α-cristobalite SiO2(101) slab bearing 4.9 single silanols (≡Si-OH) per square nanometer of surface, band of the antisymmetric W-F stretch of F bonded to W (mixed with the motion of the slab's own bonds; the higher in wavenumber of 2 such; 2 modes per cell) at the reacting site after the step O-SiMe3* + WF6 → O-WF5* + SiMe3F (earlier: SiMe3(NMe2) binds at O-H and loses NMe2 as HNMe2), cell area 1.6 nm² by rev-vdW-DF2 (remark: such values missed their lab check in r2SCAN+rVV10; the product may have lower forms; less sure, as it couples to atoms that were held) -> mean harmonic wavenumber weighted by IR intensity 658 cm-1
hydroxylated monoclinic HfO2(-111) slab carrying 2.3 bridging and 2.3 terminal OH groups per square nanometer, band of the symmetric Hf-O stretch of OH bonded to two Hf (mixed with the symmetric Hf-O stretch of O bonded to two Hf; 3 modes per cell) at the reacting site before the step (O)2HfCl2* + H2O → (O)2HfCl(OH)* + HCl (earlier: HfCl4 binds at O-H and loses Cl as HCl, then the grafted group loses Cl as HCl to another O-H), cell area 1.3 nm² by PBEsol (remark: such values missed their lab check in r2SCAN+rVV10; less sure, as it couples to atoms that were held) -> mean harmonic wavenumber weighted by IR intensity 477 cm-1
Ru(0001) covered by a quarter monolayer of hcp-hollow O in a (2×2) structure, band of the antisymmetric C-H stretch of CH3 bonded to Al (2 modes per cell) at the reacting site after the step AlMe3 → AlMe2* + Me*, cell area 1.0 nm² by r2SCAN+rVV10 (remark: such values missed their lab check in r2SCAN+rVV10; the product may have lower forms) -> mean harmonic wavenumber weighted by IR intensity 3084 cm-1, anharmonic vibrational frequency in the Morse approximation 2955 cm-1, harmonic vibrational frequency upon H-to-D isotopic substitution 2279 cm-1
AlN(10-10), with one NH2 on each top Al and one H on each top N, band of the symmetric N-H stretch of weakly hydrogen-bonded NH2 bonded to Hf (one mode per cell) at the reacting site before the step N-H* + N-Hf(NH2)3* → (N)2Hf(NH2)2* + NH3 (earlier: HfCl4 binds at N-H and loses Cl as HCl, then NH3 replaces the grafted group's Cl with NH2, releasing HCl (three times)), 0.9 nm² cell by r2SCAN+rVV10 -> harmonic frequency ω 3451 cm-1, harmonic vibrational frequency upon H-to-D isotopic substitution 2498 cm-1
β-Si3N4(0001) covered with NH2 (6.0 nm⁻²) and NH (6.0 nm⁻²), band of the antisymmetric N-H stretch of weakly hydrogen-bonded NH2 bonded to Si (one mode per cell) at the reacting site before the step N-H* + SiCl4 → N-SiCl3* + HCl, cell area 1.5 nm² by PBEsol (remark: such values missed their lab check in r2SCAN+rVV10) -> harmonic frequency ω 3509 cm-1
amorphous InGaZnO4 with 6.9 OH/nm², band of the skeletal bend at OH bonded to Ga and In (mixed with the skeletal bend at C bonded to three C and N; In-O stretch of OH bonded to Ga and In; one mode per cell) at the reacting site before the step O-H* + O-SiH2(NHtBu)* → (O)2SiH2* + tBuNH2 (earlier: SiH2(NHtBu)2 binds at O-H and loses NHtBu as tBuNH2), cell area 1.2 nm² by r2SCAN+rVV10 (remark: such values missed their lab check in r2SCAN+rVV10; one small patch, and a learned potential made the glass; less sure, as it couples to atoms that were held) -> harmonic frequency ω 365 cm-1, harmonic vibrational frequency upon H-to-D isotopic substitution 317 cm-1
H-saturated Si(100)-2×1 (two H per dimer, one on each Si), band of the rock of CH3 bonded to C (mixed with the skeletal bend at Mo bonded to three N and Si; skeletal bend at C bonded to three C and N; the 4th highest in wavenumber of 5 such; one mode per cell) at the reacting site after the step Si-H* + Mo(NtBu)2(NMe2)2 → Si-Mo(NtBu)2(NMe2)* + HNMe2, cell area 1.2 nm² by rev-vdW-DF2 (remark: the product may have lower forms) -> harmonic frequency ω 527 cm-1
bare Mo(110), loss peak (mostly the scissor of CH2 bonded to C and three Mo) in the infrared difference spectrum (after less before, reacting groups only, field normal to the surface, 20 cm-1 line width) of the step Et* → CH2=CH2* + H* (earlier: Et is adsorbed alone), 1.1 nm² cell by r2SCAN+rVV10 (remark: such values missed their lab check in r2SCAN+rVV10; the product may have lower forms) -> harmonic frequency ω 1313 cm-1
theta-Al2O3 (C2/m), N on O's site next to a vacancy of Al, charge +4, at a 3-fold site of O, Cs symmetry, local vibrational mode: the 2nd highest of 3 by PBEsol at r2SCAN's lattice (remark: its lab check passed, but had no case like this; the structure may be metastable in r2SCAN) -> vibrational wavenumber in the harmonic approximation using a cell with 100 sites and a single k point 1401 cm-1
adsorbate-free Ge(100) with tilted dimers in a p(2×2) arrangement, band of the symmetric C-H stretch of CH3 bonded to N (the higher in wavenumber of 2 such; 2 modes per cell) at the reacting site after the step Hf(NEtMe)4 → Hf(NEtMe)3* + NEtMe*, cell area 1.3 nm² by PBEsol (remark: another conformer than in r2SCAN+rVV10; the product may have lower forms) -> mean harmonic wavenumber weighted by IR intensity 2889 cm-1